r²SCAN+U gives CoF3 [Pbam] a formation energy of -2.12 eV per atom. Measurements on CoF3 (R-3c) find a formation enthalpy of -193.8 kcal/mol (298 K).
r²SCAN predicts that La₃SmAl₂ [P2₁/m, no. 11] (remark: 4f moments left out) has a net magnetic moment of 0.00 μB per atom.
HSE predicts that scheelite SrWO₄ has a theoretical least direct gap of 6.18 eV and a density of 6.26 g/cm³. As measured, it has a density of 6.354 g/cm³ (scheelite).
r²SCAN+rVV10 gives RbAgO₂ [Pmmm, no. 47] a net magnetic moment of 0.00 μB per atom.
HSE predicts that Co2S3 [R-3c] has a theoretical least direct gap of 0.93 eV.
r²SCAN+rVV10 predicts that rock salt ErSb has an energy given off on taking up N2 of 3.22 eV per molecule.
r²SCAN+rVV10 predicts that BeAuF₄ [I4/mcm, no. 140] has a largest atomic moment of 0.56 μB, a magnetisation of 0.00 T and a lead of parallel spins over the best other order of -11 meV per magnetic atom.
HSE predicts that Na₂Sr₂W₃O₁₂ [P1, no. 1] has a theoretical band gap of 5.79 eV.